Calculated properties

tetragonal Mg5PbNb2Ir8 (P4/mmm, no. 123), dopants far apart; r²SCAN+SOC (remark: doubtful: it includes the strain energy of another functional's geometry); defect–defect interaction energy (negative if attractive) 0.682 eV
triclinic Cd3Zn13Au2Se12Te6 (P1, no. 1), close dopant pair; r²SCAN+rVV10+SOC (remark: doubtful: it includes the strain energy of another functional's geometry); defect–defect interaction energy (negative if attractive) -0.782 eV
rhombohedral In2B25P27 (R3m, no. 160), dopants far apart; SevenNet-0 (machine-learned potential); defect–defect interaction energy (negative if attractive) -0.054 eV
triclinic Y11ScPd2Ni2 (P1, no. 1), intermediate pair configuration; hybrid DFT (HSE06) (remark: doubtful: it includes the strain energy of another functional's geometry); defect–defect interaction energy (negative if attractive) -0.099 eV
monoclinic Ta4GeS7 (Cm, no. 8), close dopant pair; SevenNet-l3i5 (machine-learned potential) (remark: doubtful: it includes the strain energy of another functional's geometry); defect–defect interaction energy (negative if attractive) -0.251 eV
monoclinic Ag4Cu4PO5 (C2, no. 5), close dopant pair; DFT-PBEsol (remark: doubtful: the reference from which the result counts may be unsound); defect–defect interaction energy (negative if attractive) -0.873 eV
triclinic Pd9PtAl4 (P1, no. 1), dopants far apart; DFT (r2SCAN) (remark: doubtful: the reference from which the result counts may be unsound); defect–defect interaction energy (negative if attractive) 0.173 eV
monoclinic Mo10B5C (P2, no. 3), close dopant pair; hybrid DFT (HSE06) (remark: doubtful: it includes the strain energy of another functional's geometry); defect–defect interaction energy (negative if attractive) -0.476 eV
In6SnP4As2Sb (C2), middle pair; DFT (r2SCAN) (remark: doubtful: the reference from which the result counts may be unsound); defect–defect interaction energy (negative if attractive) -0.025 eV
triclinic Ta2W4PS9Se2 (P1, no. 1), intermediate pair configuration; MACE-MPA-0 (machine-learned potential) (remark: doubtful: it includes the strain energy of another functional's geometry); defect–defect interaction energy (negative if attractive) -0.021 eV
Ta3W3S6SbTe5 (P31m), close pair; HSE06+D3(BJ) (remark: doubtful: it includes the strain energy of another functional's geometry); defect–defect interaction energy (negative if attractive) -0.270 eV
orthorhombic Ru2Al11Pb (Imm2, no. 44), close dopant pair; HSEsol+SOC (remark: doubtful: it includes the strain energy of another functional's geometry); defect–defect interaction energy (negative if attractive) 0.310 eV